DFT results

We ran PBEsol on r²SCAN geometries on amorphous SiO2 with one OH group to six Si, containing one interstitial La atom (charge state q = +1, electron chemical potential at midgap, average over the cells' most stable sites) (remark: not checked against measurements; the glass is a bond-switching model) and found that its E_sol (ref. bulk La) is -3.60 eV and its incorporation energy relative to an isolated La atom is -8.35 eV.

When an O atom (neighbours Zn at 1.97 Å (which has 4 O), Zn at 2.05 Å (4 O), Zn at 2.06 Å (5 O), In at 2.09 Å (5 O)) in am-InGaZnO4 (quenched structure 1, no defects, broadening of 1 eV, energy axis shifted so the ZnO peak matches experiment) is calculated with LAK with a full core hole on r²SCAN geometries (remark: not checked against measurements; a learned potential made the glass), the σ_peak (O K-edge absorption, 1st of 4 peaks) is 1.23 Mb, the peak absorption cross section at the oxygen K edge (2nd peak out of 4) is 0.85 Mb, the maximum cross-section of the 3rd of 4 peaks in the O K-edge absorption spectrum is 0.40 Mb and the O K-edge NEXAFS peak height (absolute cross section, 4th of 4 peaks) is 0.41 Mb.

We ran HSE06-D3(BJ)//r²SCAN+rVV10 on the etch reaction 1/2 Al2O3(s) + 3 HCl(g) + 2 NH3(g) → AlCl3(NH3)2(g) + 1.5 H2O(g) of bulk Al2O3 [R-3c] (remark: only r2SCAN+rVV10 has a lab check's verdict) and found that its overall energy of reaction per atom etched is -1.08 eV.

We ran PBEsol on the band of the twist of CH2 bonded to C and S (mixed with the rock of CH3 bonded to C; one mode per cell) at the reacting site after the step EtSH → SEt* + H* (EtSH dissociates at a bond to H) on adsorbate-free Ru(0001) (in-plane cell area of 1.0 nm²) (remark: not checked against measurements; the product may have lower forms) and found that its per-cell infrared absorption intensity for light polarized normal to the surface is 0.0 km/mol.

When the etch step (*O)3Si(CH3) + H2O(g) → (*O)2Si(CH3)(OH) + *OH (H2O breaking the Si-O back bond) on a-SiO2 surface at a coverage of 4.1 Si-CH3 nm⁻² (Si site with initial Si-O bond lengths of 1.61, 1.64 and 1.66 Å and Si-C of 1.84 Å, cleavage of the 1.66 Å bond, 1.45 nm² surface cell) is calculated with r²SCAN+rVV10 (remark: may include the release of crowding strain; one patch of a glass that a learned potential made; one site of one small amorphous model; charges from the smooth valence density), the total QTAIM charge of the gas-derived atoms with the reaction products adsorbed is -0.13 e.

When monoclinic (P21/c) HfO2 with La on 3.12% of the cation sites and F on 1.56% of the anion sites (stress-free, one quasi-random Hf31LaO63F cell) is calculated with LDA, the average clamped static dielectric constant is 17.6, the lowest principal low-frequency permittivity at constant strain, electronic plus ionic is 14.4, the intermediate principal low-frequency dielectric constant at constant strain, ionic plus electronic is 18.4 and the greatest principal value of the static relative permittivity tensor at zero strain change is 20.1.

When the reaction [C2H5O]* + Mo(NtBu)2(NMe2)2 → NMe2* + [C2H5O]Mo(NtBu)2(NMe2) (Mo(NtBu)2(NMe2)2 = bis(tert-butylimido)bis(dimethylamido)molybdenum) at a full inhibitor layer of ethanol (bound by EtOH → C2H5O* + ½ H2; 6.7 per nm²) on bare W(110) (1.48 nm² cell) is calculated with r²SCAN+rVV10 (remark: not checked against measurements; a higher saddle may lie on the way; an inhibitor lifts off the surface, over an unknown barrier; from a constrained structure, not a true saddle), the transition-state energy relative to the separated reactants is 1.99 eV and the barrier height measured from the adsorbed state is 2.80 eV.

When 2D SnS (monolayer, SnS prototype) (at -2% strain along the armchair axis with the other axis held, in a form with the polar displacement turned along the zigzag axis, on the polar form's lattice) is calculated with r²SCAN+rVV10 (remark: not checked against measurements), the total-energy difference E − E(polar) is 72.10 meV per 4-atom cell.

We ran scalar-relativistic r²SCAN on an isolated pair of neutral Ar and Br atoms (lowest electronic state found, classical scattering by the repulsive part of the potential, Ar striking Br at rest, by laboratory energy) (remark: not checked against measurements) and found that its −(1/N)(dE/dx)_n at E = 150 eV is 273 eV Å², its −(1/N)(dE/dx)_n at E = 450 eV is 478 eV Å², its −(1/N)(dE/dx)_n at E = 1500 eV is 761 eV Å² and its −(1/N)(dE/dx)_n at E = 4500 eV is 1100 eV Å².

We ran TASK on r²SCAN geometries on In2O3 (Ia-3) with Nb on 6.25% of the In sites (1.9×10²¹ cm⁻³) (periodic array of neutral dopants, site beside 6 O, at the undoped r2SCAN lattice, site symmetry 2, no spin-orbit coupling) (remark: the same calculation in HSE06 missed its lab check; another form is close in energy, and other methods may prefer it; the Fermi level is uncertain) and found that its Fermi level position with respect to the valence band edge (EF − Ev) is 4.233 eV and its optical band gap widening is 1.592 eV.

When the S + Sb system (two neutral atoms in free space) (unrestricted formalism, lowest electronic state obtained) is calculated with scalar-relativistic r²SCAN, the ⟨S²⟩ at 0.6 Å is 0.79, the ⟨S²⟩ at 0.7 Å is 0.76, the ⟨S²⟩ at 0.8 Å is 0.76, the ⟨S²⟩ at 0.9 Å is 0.76, the ⟨S²⟩ at 1 Å is 0.76 and the ⟨S²⟩ at 1.1 Å is 0.76.

We ran optB88-vdW//rev-vdW-DF2 on the rhodium film growth reaction RhF6(g) + 3 CH3CH(CH3)OH(g) → Rh(s) + 3 CH3C(CH3)O(g) + 6 HF(g) (remark: this method missed its lab check, putting depositions too far uphill) and found that its reaction energy (electronic) is -4.87 eV, its ΔrG at 200 °C, pi = 1 bar for every gas is -8.89 eV, its ΔrG at 300 °C, pi = 1 bar for every gas is -9.66 eV and its ΔrG at 400 °C, pi = 1 bar for every gas is -10.42 eV.

We ran optB88-vdW//rev-vdW-DF2 on CH3CH(CH)NCH* → CH3CHCH* + HCN* on Al/Co-terminated CoAl(110) (remark: not checked against measurements) and found that its reaction energy with each species adsorbed separately is -0.76 eV.

We ran transition-state theory on optB88-vdW//r²SCAN+rVV10 on H2O adsorbed on a full inhibitor layer of aniline (bound by aniline + OH* → C6H6N* + H2O; 3.9 per nm²) on a-Ta2O5 with a surface OH coverage of 4.7 per nm² (10 Pa gas pressure, 1.27 nm² cell) (remark: r2SCAN+rVV10 missed its lab check on layers' densities and losses; one patch of a glass that a learned potential made; the slab has a lower form) and found that its log10(equilibrium coverage) of the molecularly adsorbed species at 250 °C, as a fraction of sites and with reactions neglected is -4.3.

We ran r²SCAN+rVV10 on an isolated slab with 6 metal-atom layers built from bulk ferroelectric Pca21 HfO2 in the (100) orientation (peroxide-type oxygen adsorption on both sides, 2 O per side per 25 Å² cell, polar c-axis) (remark: not checked against measurements) and found that its layer-averaged cation Bader charge (cation layer 1 from the surface, mean of top and bottom) is 2.59 e, its layer-averaged cation Bader charge (cation layer 2 from the surface, mean of top and bottom) is 2.66 e and its layer-averaged cation Bader charge (cation layer 3 from the surface, mean of top and bottom) is 2.66 e.

We ran PBE0-D3(BJ) on the gas-phase reaction ZrCl4(NMe3) → ZrCl4 + NMe3 (remark: not checked against measurements) and found that its bond-breaking enthalpy at 298 K is 94.2 kJ mol⁻¹ and its reaction entropy at 298 K and 1 bar is 170 J/(mol K).